Simulation summary

At the Boltzmann equation in r2SCAN level, rhombohedral mercury cadmium oxide HgCd2O3 (space group #166) shows a r2SCAN coherence fraction κ_C/(κ_P + κ_C) at room temperature of 4.97 %, a lattice thermal conductivity anisotropy ratio κ_max/κ_min at room temperature (BTE, r2SCAN) of 1.36, a smallest principal value of the lattice thermal conductivity tensor at room temperature from the Boltzmann transport equation with r²SCAN of 5.12 W/mK, a r2SCAN average phonon linewidth-to-frequency ratio at room temperature of 4.4 % and a directionally averaged lattice thermal conductivity κ_L at room temperature from the r2SCAN phonon BTE of 5.74 W/mK.
At the r2SCAN+rVV10 level, orthorhombic Sc-Cu-In compound ScCuIn2 (space group #63) shows a shear modulus G of 43 GPa and a Young's modulus of elasticity of 112 GPa.
According to r²SCAN, the (010) surface of Sr2CaLa2Ti3O12 (space group P1) has a specific surface energy of 1.1 J/m².
At the r²SCAN level, triclinic sodium tin oxide Na4SnO4 (01-1) (space group #2) shows a specific surface energy of 0.6 J/m².